DFT results

PBEsol run on Al3 Ni1 Pt2 Zr3 (P6̄2m) finished: energy of formation = -0.93 eV/atom